First-principles data

YZn2Ge (space group P4/mmm), (001) biaxial strain, ε = +0.8%
functional: hybrid DFT (HSE06)
V/N: 19 Å³ per atom

V10CuAg (space group C2/m)
functional: PET-MAD-S 1.6 (machine-learned potential)
formation energy per atom: 0.1 eV atom⁻¹

Sr2AgO2Cl (space group R-3m)
functional: PET-MAD-S 1.6 (machine-learned potential)
G_Hill: 19.20 GPa
modulus of elasticity (Hill average): 51.58 GPa
elastic constant C11: 85.64 GPa
elastic constant C12: 42.99 GPa
elastic constant C13: 37.22 GPa
elastic constant C33: 88.27 GPa

RbBrF2 (space group R-3m)
functional: DFT (r2SCAN)
direction-averaged hole mass mh (harmonic mean): 2.844 m_e

Ti6Al3C2N (space group Cm), (010) biaxial strain, ε = +2.4%
functional: OFR2
V/N: 14 Å³ per atom

K2PtSe2 (space group Immm), +1.5% shear strain between [100] and [010]
functional: DD-PBE0
calculated direct gap Eg,dir: 2.826 eV

CsNa2LaCl6 (space group R3)
functional: DFT-PBEsol
formation energy per atom: -2.1 eV atom⁻¹

Cs2CaCd2S4 (space group C2/m), using the Cs2CaCd2Se4 cell parameters
functional: DFT (r2SCAN)
remark: without LO-TO splitting
top zone-centre optical mode: 277 cm^-1

ordered BeS0.5Se0.5 (space group P-4m2), ε_[110] = -1.6%, uniaxial
functional: DFT (r2SCAN)
total energy per atom referenced to zero strain: 1.488 meV/atom
uniaxial stress σ (positive in tension): -1.808 GPa

WTi2O6 (space group C2)
functional: DFT-PBEsol
calculated band gap: 0.0 eV

ScZrAg4Ga2 (space group P-6m2), using the ScZrPd4Ga2 cell parameters
functional: hybrid DFT (HSE06)
electronic DOS in a window of about ±0.2 eV centered on the Fermi energy: 0.313 states/eV per atom

TiAuAl (space group F-43m)
functional: hybrid DFT (HSE06)
calculated direct gap Eg,dir: 1.245 eV